DFT results

| compound | symmetry | measured | method | result |
|---|---|---|---|---|
| orthorhombic tin monosulfide | Pmn2_1 | SnS (Pnma): density 5.08 g/cm³ (288 to 298 K); SnS (orthorhombic, Pnma): smallest direct gap 1.3 eV | HSE06+D3 | calculated minimum direct band gap 1.19 eV; density 5.07 g cm⁻³ |
| rhombohedral lutetium chloride | R-3 | LuCl3 (C2/m): density 4 g/cm³ | HSE06+D3 | calculated minimum direct band gap 6.56 eV; density 4.18 g cm⁻³; E_hull (compound itself excluded from the hull) -1164 meV/atom |
| tetragonal silver aluminum telluride | I-42d | band gap 2.27 eV | HSE06 | calculated minimum direct band gap 2.12 eV |
| trigonal Na2ZrBr6 | P-31m | - | HSE06 | calculated minimum direct band gap 3.87 eV |